First-principles data

[DFT (PBE)] Mg2GaAl3O8 (C2/m), -0.8% biaxial strain in the (100) plane (remark: doubtful): hole effective mass m_h* harmonically averaged over directions = 1.116 mₑ
[DFT (PBEsol)] GaAl5N6 (Amm2): m_e* = 0.30 mₑ
[DFT (PBEsol)] rhombohedral MgO₂Zn (R3m): static relative permittivity = 8
[DFT-LDA] orthorhombic AlB₃N₄ (Amm2), pressurized to 2 GPa: m_e* = 0.75 mₑ